ordered Hf0.5Zr0.5Se2 in I-4m2, ε = +3% along [001], all other strain components zero | PET-OMat-S+D3(BJ) (machine-learned potential) (remark: without LO-TO splitting) | ω_max(Γ): 206 cm-1
Ga3As2Sb in P3m1 | PET-OMAD-S (machine-learned potential) | elastic constant C44: 30.79 GPa | Poisson's ratio (Hill): 0.249 | hardness (Vickers, empirical estimate): 5.147 GPa | aggregate compressional wave velocity V_P: 4.340 km/s | transverse elastic wave velocity in the polycrystal: 2.510 km/s | Debye temperature from elastic wave velocities: 285.2 K